Computed values

the reaction Ir(acac)3* → Ir(acac)2* + acac* on Ir(211) precovered with 5.5 NH per nm² (1.82 nm² cell, acac: acetylacetonate) was studied in harmonic transition-state theory on RPBE//rev-vdW-DF2 (remark: the layer rearranges into a higher form than its reference, and a lower one may exist; the search may have missed a lower arrangement of the layer; DFT didn't follow the whole path; may be too fast, as any rise to the separated fragments isn't counted; the reactant is unbound in this method, so this means little), where its log10 of the forward rate constant in s⁻¹ (200 °C) equals -6.7, its log10 of the forward rate constant in s⁻¹ (300 °C) equals -3.0 and its log10 of the forward rate constant in s⁻¹ (400 °C) equals -0.4.